Crystal; Space group; Case; Method; E_surf [J m-2]
LaNiIn; P-62m; (10-10) surface, 12.8 Å film; r2SCAN meta-GGA; 1.14
Co1 Pd2; Immm; (010) surface plane, 9.2 Å film; SevenNet-0 (machine-learned potential); 1.71